## MoN(CO)2* dissociation into MoN(CO)* and CO* on Mo(110)
optB88-vdW//rev-vdW-DF2 results
remark: the same calculation in rev-vdW-DF2 missed its lab check
forward activation barrier from the adsorbed reactant: 0.31 eV

## surface decomposition of BBB* to B2* + B* on the Al termination of Al3Ta(110)
r2SCAN+rVV10//rev-vdW-DF2 results
remark: the same calculation in rev-vdW-DF2 missed its lab check
forward activation barrier from the adsorbed reactant: 1.80 eV

## dissociation of adsorbed SiICH3 into SiCH3* and I* on Si-terminated t-MoSi2(112) (tetragonal)
RPBE//rev-vdW-DF2 results
remark: the saddle is mainly another motion than the bond's breaking
forward activation barrier from the adsorbed reactant: 0.13 eV

## the reaction COH* → CO* + H* on Al/Co-terminated CoAl(110)
r2SCAN+rVV10//rev-vdW-DF2 results
remark: the same calculation in rev-vdW-DF2 missed its lab check; the slab's lower magnetic state isn't used
forward activation barrier from the adsorbed reactant: 0.98 eV

## the reaction Ru(cyclo[C(CH2CH2)CHCHCHCH])(EtCp)* → Ru(EtCp)* + cyclo[C(CH2CH2)CHCHCHCH]* on Ru(10-11)
r2SCAN+rVV10//rev-vdW-DF2 results
remark: the same calculation in rev-vdW-DF2 missed its lab check
forward activation barrier from the adsorbed reactant: 0.24 eV

## the reaction cyclo[CH2CH2CH2CH2CH2]* → cyclo[CH2CH2CH2CH2CH]* + H* on Mo/N-terminated β-Mo2N(001)
rev-vdW-DF2 results
remark: this method missed its lab check
forward activation barrier from the adsorbed reactant: 0.69 eV
transition-state level on the energy profile, with the gas-phase reactant as zero: 0.06 eV

## scission of CH3CH* into CH2CH* and H* on Si-terminated MnP-type RhSi(011) (cell axes ordered b < a < c)
optB88-vdW//rev-vdW-DF2 results
remark: the same calculation in rev-vdW-DF2 missed its lab check
forward activation barrier from the adsorbed reactant: 0.94 eV

## the reaction CH2CH2OH* → CHCH2OH* + H* on Co(0001)
RPBE//rev-vdW-DF2 results
forward activation barrier from the adsorbed reactant: 0.54 eV

## reaction Al(dmap)(CH3)* → Al(dmap)* + CH3* on Ni(111), dmap: 1-dimethylamino-2-propoxide
RPBE//rev-vdW-DF2 results
forward activation barrier from the adsorbed reactant: 0.35 eV

## the reaction RhCl2* → RhCl* + Cl* on Rh(211)
optB88-vdW//rev-vdW-DF2 results
remark: the same calculation in rev-vdW-DF2 missed its lab check
forward activation barrier from the adsorbed reactant: 0.15 eV

## SiH2* -> SiH* + H* on PtSi(011) with Si termination, in the b < a < c setting
RPBE//rev-vdW-DF2 results
forward activation barrier from the adsorbed reactant: 0.62 eV

## reaction CH3C* → CH3* + C* on Si-terminated ZrSi2(021) (axes c < a < b)
RPBE//rev-vdW-DF2 results
forward activation barrier from the adsorbed reactant: 1.54 eV

## reaction Al(CH3CH(CH2)CH3)2(CH3)* → Al(CH3CH(CH2)CH3)(CH3)* + CH3CH(CH2)CH3* on Al-terminated Al3Ti(110)
optB88-vdW//rev-vdW-DF2 results
remark: the same calculation in rev-vdW-DF2 missed its lab check
forward activation barrier from the adsorbed reactant: 0.29 eV
transition-state level on the energy profile, with the gas-phase reactant as zero: -0.81 eV

## dissociation of adsorbed PO into adsorbed O and P on the Ru/Si-terminated (110) surface of CsCl-type RuSi
r2SCAN+rVV10//rev-vdW-DF2 results
remark: the same calculation in rev-vdW-DF2 missed its lab check
forward activation barrier from the adsorbed reactant: 0.82 eV

## the reaction TaCp(CO)* → Ta(Cp)* + CO* on N-terminated ε-TaN(10-11)
RPBE//rev-vdW-DF2 results
remark: an earlier saddle may be higher
forward activation barrier from the adsorbed reactant: 1.26 eV

## surface dissociation step Si2Cl6(ad) → 2 SiCl3(ad) on CoSi(100), Co/Si termination
r2SCAN+rVV10//rev-vdW-DF2 results
remark: the same calculation in rev-vdW-DF2 missed its lab check; the slab's lower magnetic state isn't used
forward activation barrier from the adsorbed reactant: 0.35 eV
transition-state level on the energy profile, with the gas-phase reactant as zero: -1.51 eV

## Si3H8* dissociation to SiH3SiH2SiH2* and H* on NiSi(010) with mixed Ni/Si termination (indexed with b < a < c)
r2SCAN+rVV10//rev-vdW-DF2 results
remark: the same calculation in rev-vdW-DF2 missed its lab check; an adsorbate has partly split; the barrier may be too low, as DFT didn't follow the whole path
forward activation barrier from the adsorbed reactant: 0.34 eV

## splitting of adsorbed TiBr3 into adsorbed TiBr2 and one bromine adatom on the silicon-terminated (210) face of TiSi (axis lengths b < c < a)
r2SCAN+rVV10//rev-vdW-DF2 results
remark: the same calculation in rev-vdW-DF2 missed its lab check
forward activation barrier from the adsorbed reactant: 0.59 eV

## Al(N(CH3)2)2F → Al(N(CH3)2)F + N(CH3)2 (all species adsorbed, RuAl(100), Al termination)
r2SCAN+rVV10//rev-vdW-DF2 results
remark: the same calculation in rev-vdW-DF2 missed its lab check
forward activation barrier from the adsorbed reactant: 1.53 eV
transition-state level on the energy profile, with the gas-phase reactant as zero: -2.18 eV

## dissociation of adsorbed SiF3I into SiF3* and I* on Si-terminated t-WSi2(112) (tetragonal)
rev-vdW-DF2 results
remark: this method missed its lab check
forward activation barrier from the adsorbed reactant: 0.28 eV
transition-state level on the energy profile, with the gas-phase reactant as zero: -0.10 eV

## reaction Ti(N(CH3)2)Cl2* → TiCl2* + N(CH3)2* on Si/Ti-terminated C54-TiSi2(131) (axes a < b < c)
r2SCAN+rVV10//rev-vdW-DF2 results
remark: the same calculation in rev-vdW-DF2 missed its lab check
forward activation barrier from the adsorbed reactant: 1.26 eV

## reaction CoCl* → Co* + Cl* on Si-terminated CoSi2(111) precovered with 2.7 Co per nm², 1.12 nm² cell
r2SCAN+rVV10//rev-vdW-DF2 results
remark: the same calculation in rev-vdW-DF2 missed its lab check on clean surfaces' barriers; may include the slab's own magnetism; the program warned about an electronic state; the top lies below the separated reactants or products
forward activation barrier from the adsorbed reactant: 0.06 eV
Ea,rev (from separately adsorbed products): -0.14 eV
ETS(covered) − ETS(clean), both relative to the gas phase: 0.01 eV

## reaction CN* → C* + N* on Al-terminated γ-TiAl(110)
r2SCAN+rVV10//rev-vdW-DF2 results
remark: the same calculation in rev-vdW-DF2 missed its lab check; the slab's lower magnetic state isn't used
forward activation barrier from the adsorbed reactant: 0.91 eV

## reaction Sc(CH3NCH2)(N(CH3)2)* → Sc(N(CH3)2)* + CH3NCH2* on Al/Sc-terminated Al3Sc(111)
RPBE//rev-vdW-DF2 results
forward activation barrier from the adsorbed reactant: 1.03 eV